[TASK] C_Si with additional H in the near-interface region of SiO2/4H-SiC(11-20), 0.9 Å into the 4H-SiC from interface 1 (remark: one site in one model; shallow levels aren't counted): favored charge state with the Fermi energy at the 4H-SiC VBM = 1 e, lowest-formation-energy charge state at the 4H-SiC conduction band minimum = -1 e